Compound; Case; Theory; Remark; Result
py adsorbed on a clean aluminum (111) surface (py = pyridine); intact molecule, surface coverage 0.91 nm^-2; rev-vdW-DF2; the same calculation in r2SCAN+rVV10 missed its lab check; adsorption energy (negative if bound) -0.89 eV
slab model of the monoclinic HfO2 (111) surface (P21/c, free-standing, 10 cation layers); unpassivated; PBEsol on r2SCAN+rVV10 geometries; not checked against measurements; "surface formation energy (mean of both faces) 1.40 J/m^2; ΔE_tot w.r.t. the bulk P21/c phase 212.3 meV per cation; unsigned vacuum potential jump ΔV_vac between opposite faces 0.00 eV"
t-BaTiO3(001) (space group P4mm) between Co-terminated CoAl(001) electrodes in short circuit; tFE = 17 cation layers, BaO-terminated, CoAl (CsCl type) strained to the FE lattice, sharp interfaces, single domain; r2SCAN+rVV10; "not checked against measurements; carriers spilled into the film in r2SCAN+rVV10, so barriers and fields reflect a pinned band edge, not the interface"; zero-field polarization along the film normal for the mid-film geometry 25.9 μC/cm2
gas-phase dissociative electron attachment e⁻ + MgHEt → MgH + C2H5⁻; -; r2SCAN-D4//ωB97X-D3(BJ); not checked against measurements; thermochemical threshold at 0 K 2.53 eV
an isolated pair of neutral O and P atoms; lowest electronic state found, spin-unrestricted; scalar-relativistic r2SCAN; -; "mean-square total spin ⟨S²⟩ at a distance of 0.8 Å 0.76; mean-square total spin ⟨S²⟩ at a distance of 0.9 Å 0.76; mean-square total spin ⟨S²⟩ at a distance of 1 Å 0.76; mean-square total spin ⟨S²⟩ at a distance of 1.1 Å 0.76; mean-square total spin ⟨S²⟩ at a distance of 1.2 Å 0.76; mean-square total spin ⟨S²⟩ at a distance of 1.3 Å 0.76"
P42/nmc-phase HfO2 whose cation sites are 6.25% Y and whose O sites are 1.56% vacant, the vacancies compensating the dopant; coherent with the (001) plane of the polar phase at +1% biaxial strain, in its own most stable orientation, one SQS supercell (Hf30Y2O63); DFT-r2SCAN; "the same calculation in r2SCAN+rVV10 missed its lab check; the tetragonal cell is distorted, and is tetragonal only on average"; "mean static dielectric constant at fixed strain 28.0; zero-frequency out-of-plane permittivity, strain-clamped, with in-plane fourfold axis 28.2; lowest principal static dielectric constant at constant strain 17.1; ε2^S (static, ε1^S ≤ ε2^S ≤ ε3^S, principal values) 27.5; maximum principal value of the clamped static dielectric tensor (constant strain) 39.5"
reaction CCHCHCHCCH2CH2CO* + O* → CCHCHCHCCHCH2CO* + OH* on the Rh(211) surface; -; RPBE//rev-vdW-DF2; -; activation barrier from reactants adsorbed at infinite separation 1.82 eV
gas-phase DI channel e⁻ + InClI2 → 2e⁻ + InI2⁺ + Cl; -; PBE0-D3(BJ)//ωB97X-D3(BJ); not checked against measurements; thermochemical threshold at 0 K 10.94 eV
vapor-phase elimination of atomic Cl from VCl2 to give VCl; -; CCSD(T)//ωB97X-D3(BJ); not checked against measurements; ΔE_diss(0 K) 4.99 eV
gas-phase TaF5 + AlCl3 ligand-exchange product complex before dissociation into TaClF4 and AlCl2F; 2S+1 = 1; ωB97X-D3(BJ); -; "Ta–F distance (bond broken in the reaction) 2.12 Å; tantalum-fluorine bond order from Mayer analysis for the bond that the reaction breaks 0.41; Al–Cl distance (bond broken in the reaction) 4.83 Å; aluminum-chlorine bond order from Mayer analysis for the bond that the reaction breaks 0.00; r(Ta–Cl) for the bond made in the reaction 2.25 Å; MBO of the Ta–Cl bond that forms in the reaction 1.27"
proton bound to O at the 180° domain wall on (100) in tetragonal BaTiO3; strained to match SrTiO3 in a and b, defect carrying charge +1 at (0.5, 0.5, 0) in units of the non-polar parent's lattice vectors, sheet density of one defect per 65 Å² of wall; r2SCAN+rVV10; "not checked against measurements; uncorrected for its images' field, which can attract the wall"; "defect-to-DW binding energy (positive means attraction) 0.030 eV; magnitude of the defect energy difference between the two domains 0.000 eV"
surface reaction TiI4* + Al* → TiI3* + AlI* on the Al-terminated Al3Ti(110) surface; -; harmonic transition-state theory on r2SCAN+rVV10//rev-vdW-DF2; "the same calculation in rev-vdW-DF2 missed its lab check on barriers; may include the slab's own magnetism"; "base-10 logarithm of the per-site forward rate constant in s⁻¹ at 200 °C and unit coverages 9.0; base-10 logarithm of the per-site forward rate constant in s⁻¹ at 300 °C and unit coverages 9.7; base-10 logarithm of the per-site forward rate constant in s⁻¹ at 400 °C and unit coverages 10.2; 300 °C reverse rate constant per site at unit coverages, log10(k/s⁻¹) 7.0"